- beta-trisilicon tetranitride, C incorporated on the N sublattice, uncharged defect, N sublattice (2c, on the C_3 axis), 1 electron unpaired: PBEsol shortest C–Si distance around C (×3) 1.81 Å, k_stretch(C–Si) for the 3 nearest Si atoms 17.0 eV/Å²
- zinc-blende Ge0.5Si0.5 (#216), C incorporated on the Ge sublattice, modeled as ordered, uncharged defect: r²SCAN shortest C–Si distance around C (×4) 2.02 Å, k_stretch(C–Si) for the 4 nearest Si atoms 4.8 eV/Å²
- c-elemental silicon, C at a substitutional site, uncharged: HSE06 shortest C–Si distance around C (×4) 2.02 Å, k_stretch(C–Si) for the 4 nearest Si atoms 5.4 eV/Å²